Computed values

When Pb4GeSe2Te3 (space group R3m) is calculated with LDA, the calculated VBM–CBM gap is 0.4 eV.
We ran PET-OMAD-S (machine-learned potential) on PtPd3 (space group P-6m2) and found that its E − E(Pm-3m) is 26.00 meV/atom.
We ran PBEsol on Mg2Zn5O7 (space group No. 160) and found that its ΔE_f is -1.8 eV atom⁻¹.
When PbCl2F (space group No. 139) is calculated with HSE06 (remark: doubtful: the cell and its end members may not have kept one structure), the mixing energy relative to PbF3 and PbCl3 in the Fm-3m structure is -7.891 meV/atom.
When Rb2AuH5 (space group No. 107) is calculated with WC, the minimum optical phonon frequency ω_min at the Γ point (imaginary modes negative) is 59.65 cm-1.
We ran rVV10 on In2Ga2TeS5 (space group Cm) and found that its highest phonon frequency at q = 0 for the cell used in the calculation is 358.4 cm-1 and its mixing energy relative to InGaS3 and InGaTe3 in the Cmc21 structure is 12.44 meV/atom.
When Mg3CdS3Se (space group Cm) is calculated with HSE06, the calculated minimum direct band gap is 3.385 eV.
When CdMg3S2Te2 (space group Pm) (+1.5% biaxial strain in the (001) plane) is calculated with r2SCAN, the minimum optical phonon frequency ω_min at the Γ point (imaginary modes negative) is 44.27 cm-1, the mean electronic dielectric constant ε_∞ is 4.901 and the n_∞ (orientational average) is 2.214.
When Ru6ZnGaSn4 (space group No. 191) is calculated with rMS-RPBEl, the mean density of states in a window of roughly ±0.4 eV centred on E_F is 0.905 states/eV per atom, the spin polarization ratio near the Fermi energy is -18.60 % and the maximum local spin moment is 0.892 μ_B.
When GaBP2 (space group No. 156) ((10-10) in-plane biaxial strain of +0.8%) is calculated with r2SCAN, the strain energy is 1.753 meV/atom and the average of the two in-plane principal stresses (tension taken as positive) is 2.262 GPa.
When Cs2CdH4 (space group I4/mmm) is calculated with OFR2 (remark: doubtful), the hole effective mass (harmonic mean over directions) is 1.343 mₑ.
When BeMn2O3 (space group Imm2) (on the lattice of BeZn2O3) is calculated with r2SCAN+rVV10, the net magnetization is 1.7 μB/atom.
We ran PBEsol on KLiO (space group F-43m) (remark: doubtful: the cell is unstable against strain in DFT) and found that its elastic modulus C11 is 87.15 GPa, its elastic modulus C12 is 21.09 GPa and its elastic modulus C44 is -131.2 GPa.
When HfPd5 (space group Cmmm) (on the lattice of TiPd5) is calculated with r2SCAN (remark: without LO-TO splitting), the highest phonon wavenumber at q = 0 (without LO–TO splitting) is 224 cm-1.
We ran PBEsol on PbZn3S4 (space group No. 215) and found that its volume is 23 Å^3/atom.
We ran HISS on ordered In0.8Al0.2As0.8Sb0.2 (space group No. 160) (+2.25% shear deformation between [1-100] and [11-20]) and found that its calculated VBM–CBM gap is 0.8 eV.
When LuAl2Si2 (space group No. 164) is calculated with PET-OMat-S (machine-learned potential), the volume is 20 Å^3/atom.
We ran r2SCAN on VWNbRu (space group No. 216) (at the lattice parameters of VWMoRu) and found that its calculated VBM–CBM gap is 0.0 eV.
When IrPSe (space group No. 198) is calculated with OFR2, the ΔE_f is -0.7 eV atom⁻¹.
We ran r2SCAN on CuSbTe (space group No. 15) (remark: without LO-TO splitting) and found that its highest phonon wavenumber at q = 0 (without LO–TO splitting) is 207 cm-1.
We ran vdW-DF-cx on Ba2SnNbO6 (space group No. 225) and found that its ΔE_f is -2.7 eV atom⁻¹.
When Ca2Pd2Si (space group No. 71) is calculated with HSE06 (remark: doubtful: it includes the strain energy of another functional's geometry), the ΔE_f is -0.8 eV atom⁻¹.
When In3GaP2Sb2 (space group C2) (+3% biaxial strain in the (100) plane) is calculated with evGW@r2SCAN, the calculated VBM–CBM gap is 0.6 eV.
In experiments on unstrained Si3N4 (β, P63/m), the refractive index is 2.05 (at 589 nm, in the basal plane). We ran HSE06+BSE on beta-Si3N4 (space group P63/m) (+2% uniaxial strain along [0001]) and found that its index of refraction at 589 nm (excitons included) is 2.097.